First-principles data

According to r²SCAN, a (01-11) slab of W9C4 [R32] has a surface energy of 2.95 J/m².
At the r2SCAN+U level, Ba(VO)2(PO4)2 [Cc] shows an energy of formation of -2.71 eV per atom.
According to HSE06, Zn2AlO2N [Cmc2_1] has a theoretical band gap of 3.31 eV.
According to r²SCAN, interstitial Fe in Ba2Pd9Sb3 [C2/c] has a volume that one added Fe atom takes up of 19.8 Å³ and a change of the cell's net moment with one Fe atom added of 3.56 μB.
According to r²SCAN, NaFe2As2 [I4/mmm] has a volume of 19.4 Å³ per atom.
At the r²SCAN level, Y3NiRh [P2_1/m] shows an energy of formation of -0.51 eV per atom.
As measured, BaAl2Si2O8 (C2/c) has a density of 3.39 g/cm³ (monoclinic celsian, 298 K). According to r²SCAN, monoclinic celsian barium aluminum silicate has a density of 3.37 g/cm³, an energy above competing phases of -50 meV/atom and a cohesive energy of 6.45 eV/atom.
At the r²SCAN level, CuAuSn [P6_3/mmc] shows an energy of formation of 0.17 eV per atom.